formula; symmetry; functional; result
MgPO3; R-3; r2SCAN meta-GGA; "volumetric mass density 3.649 g/cm^3; avg. NN distance rNN 1.818 angstrom; cell length a 5.092 angstrom; cell length c 12.56 angstrom; mean bond length between the P site and its 6 nearest neighbours 1.905 angstrom"
silver mercury thallium telluride (AgHg2TlTe4); I-42m, No. 121; r2SCAN meta-GGA; "volumetric mass density 7.177 g/cm^3; avg. NN distance rNN 2.814 angstrom; cell length a 6.565 angstrom; cell length c 13.14 angstrom; mean bond length between the Tl site and its 4 nearest neighbours 2.897 angstrom"
sodium strontium actinium selenide (NaSr2AcSe4); P2/m, No. 10; HSE06 hybrid DFT; "volumetric mass density 5.018 g/cm^3; avg. NN distance rNN 3.088 angstrom; cell length a 7.582 angstrom; length of lattice vector b 4.463 angstrom; cell length c 7.656 angstrom; angle β between the conventional lattice vectors a and c 108.8 °"
silver mercury lead telluride (Ag2HgPbTe4); I-42m, No. 121; r2SCAN meta-GGA; "volumetric mass density 6.757 g/cm^3; avg. NN distance rNN 2.799 angstrom; cell length a 6.554 angstrom; cell length c 12.98 angstrom; mean bond length between the Pb site and its 4 nearest neighbours 2.924 angstrom"